Simulation summary

One H2 molecule in non-crystalline HfAl$_{2}$O$_{5}$ (at one cell's bottleneck, in a ring of 4 Al, 2 Hf and 6 O atoms, centred 1.5 Å from the nearest atom of the undisturbed glass, closest contact H to O 2.08 Å) was studied in r2SCAN+rVV10 (remark: a learned potential made the glass; for the intact gas, which may also react with the glass), where its jump length across the barrier equals 3.5 Å, its maximum displacement of any glass atom between the initial and final states of the hop equals 0.8 Å, its single-hop migration barrier from the shallower site (coarser settings) equals 0.62 eV and its activation energy for that single hop out of the deeper well (coarser computational settings) equals 0.68 eV. One HF molecule in non-crystalline GeS$_{2}$ (one amorphous cell, at the diffusion path's bottleneck, nearest atom 2.37 Å from its center in the gas-free matrix, minimum penetrant–matrix distance H–S 2.02 Å) was studied in r2SCAN+rVV10 (remark: a learned potential made the glass), where its jump length across the barrier equals 3.8 Å, its maximum displacement of any glass atom between the initial and final states of the hop equals 0.3 Å, its single-hop migration barrier from the shallower site (coarser settings) equals 0.18 eV and its activation energy for that single hop out of the deeper well (coarser computational settings) equals 0.27 eV.